DFT results

1. hydrogen-doped P6₃mc ZnO with 2.08% substitution on the oxygen sublattice (8.8×10²⁰ dopant atoms/cm³), regular array of uncharged dopant atoms, r2SCAN-optimized cell of the undoped host, site point group 3m, spin-orbit effects omitted: HSE06 on r²SCAN geometries (remark: not checked against measurements; another form is close in energy, and other methods may prefer it) Fermi level above the conduction band edge (undoped host with as many electrons in rigid bands) 1.011 eV, density of states at the Fermi level (undoped host with as many electrons in rigid bands) 1.7e+21 per eV per cm³